Calculated properties

r2SCAN predicts that LaCu₂BiO₂Se₂ [P4mm] (remark: without LO-TO splitting) has an ω_max(Γ) of 429 1/cm.
HSE06 gives Hf₂RuN₃ (hafnium ruthenium nitride) [Immm] a lowest zone-center optical phonon frequency (negative if imaginary) of 36.84 1/cm.